Simulation summary

r²SCAN predicts that LuNiGa<sub>2</sub> (Cmcm, orthorhombic) has a mean Bader charge (Lu) of 1.58 e, a mean Bader charge (Ni) of -0.88 e and a mean Bader charge (Ga) of -0.35 e.
r²SCAN gives Os<sub>3</sub>Be<sub>17</sub> (Im-3, cubic) a mean Bader charge (Os) of -7.81 e and a mean Bader charge (Be) of 1.46 e.
r²SCAN gives TiNb<sub>2</sub>Zn (P4/mmm, tetragonal) an electrons per atom (filled shells, Ti 3d) of 2.9, a band centre from the Fermi level (filled shells, Ti 3d) of -1.38 eV, an electrons per atom (filled shells, Nb 4d) of 4.6, a band centre from the Fermi level (filled shells, Nb 4d) of -1.80 eV, an electrons per atom (filled shells, Zn 3d) of 9.9 and a band centre from the Fermi level (filled shells, Zn 3d) of -7.05 eV.
r²SCAN gives Sr<sub>2</sub>ScInS<sub>5</sub> (Cmc2<sub>1</sub>, orthorhombic) an energy above hull of 22 meV/atom, a cohesive energy of 4.68 eV/atom and a density of 3.85 g/cm³.
r²SCAN gives Y<sub>5</sub>Cu (P4/mmm, tetragonal) a bulk modulus of 45 GPa.
r²SCAN+rVV10 predicts that Sc3ZrBi4 (Cmmm) has a colour CIELAB (L*) of 74, a colour CIELAB (a*) of 1, a colour CIELAB (b*) of 0.00 and a colour CIELAB (C*) of 1.
r²SCAN gives K2TlF3 (C2/m) a theoretical least direct gap with spin-orbit coupling of 4.20 eV.
r²SCAN predicts that Y<sub>2</sub>Ta<sub>2</sub>GeSi (P4mm, tetragonal) has a volume of 20.9 Å³ per atom.
r²SCAN+U predicts that Co2P5O15 (P2/c) has a states at the Fermi level of 0.22 per eV per atom.
r²SCAN shifted to the HSE06 gap predicts that K<sub>2</sub>ZnHfO<sub>4</sub> (I-4, tetragonal) has a refractive index at long wavelengths of 1.72, an electronic permittivity of 2.97, a refractive index at 589 nm of 1.75, a birefringence at long wavelengths of 0.026, a birefringence at 589 nm of 0.027 and a Abbe number of 44.
r²SCAN predicts that Ca2MgNiGa6 (P-3m1) has a width of hyperbolic range of 0.00 eV and a mean interband ε2 from 800 to 2500 nm of 39.
r²SCAN predicts that HfTiMn (Imma, orthorhombic) has a colour CIELAB (L*) of 80, a colour CIELAB (a*) of -4, a colour CIELAB (b*) of 6 and a colour CIELAB (C*) of 7.
r²SCAN gives Y<sub>3</sub>IrGa<sub>3</sub> (C2/m, monoclinic) an elastic constant (C46) of 1.9 GPa.
HSE06 gives BaBiAs (P2<sub>1</sub>/m, monoclinic) a theoretical band gap of 0.00 eV.
r²SCAN predicts that ZrMn2Si2 (I4/mmm) (remark: metallic, and in good metals electrons carry most of the heat) has a bulk over shear modulus of 1.65, a longitudinal sound speed of 6.90 km/s, a transverse sound speed of 3.99 km/s, a mean sound speed of 4.43 km/s, a Debye temperature of 542 K and a minimum lattice thermal conductivity of 1.4 W/(m K).
r²SCAN predicts that Ti<sub>4</sub>CoNi (P4/mcc, tetragonal) has a states at the Fermi level of 1.15 per eV per atom.
r²SCAN+rVV10 predicts that Sn<sub>3</sub>P<sub>2</sub>Se<sub>6</sub> (P-3, trigonal) has a states at Fermi level with spin-orbit coupling of 0.013 per eV per atom.
r²SCAN gives CoZnIn (Pmmm) a shear modulus of 54.2 GPa, a Young's modulus of 136 GPa, a Poisson ratio of 0.26, a density of 7.78 g/cm³, a hydrostatic bulk modulus of 91.6 GPa and a universal anisotropy index of 0.45.
r²SCAN+rVV10 predicts that Tl4OIBr (P21/m, monoclinic) has a mean Bader basin volume (Tl) of 31.0 Å³, a mean Bader basin volume (O) of 15.2 Å³, a mean Bader basin volume (I) of 44.8 Å³ and a mean Bader basin volume (Br) of 35.1 Å³.
r²SCAN predicts that TmOsB<sub>2</sub> (Pnma, orthorhombic) has a shear modulus of 142 GPa, a Young's modulus of 351 GPa, a Poisson ratio of 0.24, a density of 13.1 g/cm³, a hydrostatic bulk modulus of 226 GPa and a universal anisotropy index of 0.26.
r²SCAN predicts that Sr<sub>5</sub>Sn<sub>4</sub> (C2/m, monoclinic) (remark: metallic, and in good metals electrons carry most of the heat) has a bulk over shear modulus of 1.47, a longitudinal sound speed of 3.65 km/s, a transverse sound speed of 2.18 km/s, a mean sound speed of 2.41 km/s, a Debye temperature of 218 K and a minimum lattice thermal conductivity of 0.41 W/(m K).
r²SCAN+rVV10 predicts that Ba<sub>3</sub>OS<sub>2</sub> (P-3m1, trigonal) has a volume of 28.2 Å³ per atom.
r²SCAN predicts that Ba<sub>3</sub>AlSn<sub>2</sub> (Pnma, orthorhombic) has an electrons per atom (filled shells, Ba 5p) of 6.0, a band centre from the Fermi level (filled shells, Ba 5p) of -14.13 eV, an electrons per atom (filled shells, Al 3p) of 2.5, a band centre from the Fermi level (filled shells, Al 3p) of -2.51 eV, an electrons per atom (filled shells, Sn 5s) of 1.6 and a band centre from the Fermi level (filled shells, Sn 5s) of -6.86 eV.
r²SCAN gives Y<sub>2</sub>PtS (R-3m, rhombohedral) a reflectance (450 nm) of 29 %, a reflectance (550 nm) of 26 %, a reflectance (633 nm) of 36 % and a reflectance (650 nm) of 37 %.
r²SCAN+rVV10 predicts that Sn3SbAs2 (Fmm2) has an interband ε2 (0.5 eV) of 40, an interband ε2 (0.75 eV) of 12, an interband ε2 (1 eV) of 8.9, an interband ε2 (1.25 eV) of 14, an interband ε2 (1.5 eV) of 24 and an interband ε2 (2 eV) of 36.
r²SCAN gives Rh<sub>5</sub>GaSn<sub>2</sub> (Pbam, orthorhombic) a width of hyperbolic range of 0.00 eV and a mean interband ε2 from 800 to 2500 nm of 43.
r²SCAN predicts that SrCeO3 (Pnma) has a mean Bader charge (Sr) of 1.61 e, a mean Bader charge (Ce) of 2.32 e and a mean Bader charge (O) of -1.31 e.
r²SCAN+rVV10 gives AgHg2InS4 (I-42m) a mean Bader basin volume (Ag) of 22.4 Å³, a mean Bader basin volume (Hg) of 25.0 Å³, a mean Bader basin volume (In) of 19.1 Å³ and a mean Bader basin volume (S) of 26.9 Å³.
r²SCAN+rVV10 predicts that BiNi<sub>2</sub>Te<sub>3</sub> (R-3m, rhombohedral) has an electrons per atom (filled shells, Bi 6s) of 1.9, a band centre from the Fermi level (filled shells, Bi 6s) of -11.06 eV, an electrons per atom (filled shells, Bi 6p) of 3.1, a band centre from the Fermi level (filled shells, Bi 6p) of -2.83 eV, an electrons per atom (filled shells, Ni 3d) of 8.8 and a band centre from the Fermi level (filled shells, Ni 3d) of -2.57 eV.
r²SCAN+rVV10 predicts that CoFeSe<sub>4</sub> (P2/m, monoclinic) has an electrons per atom (filled shells, Co 3d) of 7.7, a band centre from the Fermi level (filled shells, Co 3d) of -1.77 eV, an electrons per atom (filled shells, Fe 3d) of 6.4, a band centre from the Fermi level (filled shells, Fe 3d) of -3.23 eV, an electrons per atom (filled shells, Se 4p) of 4.4 and a band centre from the Fermi level (filled shells, Se 4p) of -3.46 eV.
r²SCAN gives La2Pd2Zn15 (R-3m) a shear modulus of 44.8 GPa, a Young's modulus of 115 GPa, a Poisson ratio of 0.29, a density of 7.87 g/cm³, a hydrostatic bulk modulus of 91.5 GPa and a universal anisotropy index of 0.12.
r²SCAN+rVV10 gives C17H19ClN2S (Pc) an electrons per atom (filled shells, S 3p) of 3.9, a band centre from the valence band top (filled shells, S 3p) of -2.60 eV, an electrons per atom (filled shells, Cl 3p) of 5.7 and a band centre from the valence band top (filled shells, Cl 3p) of -0.67 eV.